Calculated properties

formula; space group; theory; result
K3Na2TlCl6; C2/m; r²SCAN+rVV10; atomic volume 27.8 Å³/atom
RaMg2Bi2; P-3m1; r²SCAN+rVV10; "nearest-neighbour Mg–Bi distance 2.95 Å; nearest-neighbour Ra–Bi distance 3.64 Å"